Crystal & Case & Functional & Remark & C_Q (e²qQ/h) of ⁶⁷Zn [MHz] & Quadrupolar asymmetry \\
\hline
InGaZnO4 in the amorphous phase & Zn atom (with a share of the trapped electrons; neighbours O at 1.96, 2.01 and 2.12 Å; nearest metal Ga at 2.35 Å; 2.63 Å from the defect) at interstitial H (charge -1; as a hydroxyl; nearest metals Zn at 2.3 Å, Zn at 2.5 Å, Ga at 2.6 Å, Zn at 2.6 Å and Ga at 2.7 Å) & LAK on r2SCAN geometries & such values missed their lab check; a learned potential made the glass; metals trap two of the electrons, and in HSE06 such forms are almost never as stable as charge +1 & -25.3 & 0.75 \\